Calculations on Co substitution for Ni at the (110) TB in MnP-type NiSi (one solute per 0.68 nm² of GB, occupying the Ni site that is most compressed) with r2SCAN meta-GGA (remark: not checked against measurements) yield a solute segregation energy, referenced to a substitutional site in bulk NiSi (negative values favour segregation) of -0.01 eV.